{"compound": "a free-standing (001) film of 6 cation layers cut from tetragonal (P42/nmc) HfO2", "system": "indexed on a 3.6 × 3.6 × 5.2 Å cell, with 2 H2O taken up on each face per 25 Å² cell", "method": "one-shot HSE06 on r2SCAN+rVV10 orbitals and geometries", "remark": "not checked against measurements; the film left that phase as it relaxed, and what it became depends on the search; sensitive to the arrangement of H; the k-mesh can miss a band edge", "ionization potential (IP) at the face with the higher vacuum level [eV]": 7.07, "ionisation energy I measured to the lower of the slab's two vacuum levels [eV]": 6.25, "electron affinity (EA) at the higher-vacuum-level face [eV]": 1.46, "electron affinity E_ea of the termination with the lower vacuum energy [eV]": 0.64, "calculated E_gap (counting any surface states) [eV]": 5.62}
{"compound": "a free-standing (100) film of 8 cation layers cut from polar orthorhombic (Pca21) ZrO2", "system": "polar axis c, with 2 H2O taken up on each face per 26 Å² cell", "method": "HSE06 on r2SCAN+rVV10 geometries", "remark": "this method missed its lab check; sensitive to the arrangement of H; the k-mesh can miss a band edge", "ionization energy (IE) from the bulk VBM to the mean vacuum level of the two faces [eV]": 7.04}
{"compound": "isolated slab with 8 metal-atom layers built from bulk P42/nmc Hf0.5Zr0.5O2 in the (112) orientation", "system": "hkl for a 3.6 × 3.6 × 5.2 Å cell, Hf/Zr planes alternating, +1 O (peroxide) per face per 37 Å²", "method": "one-shot HSE06 on r2SCAN+rVV10 orbitals and geometries", "remark": "this method missed its lab check; the k-mesh can miss a band edge", "ionization energy (IE) from the bulk VBM to the mean vacuum level of the two faces [eV]": 8.30}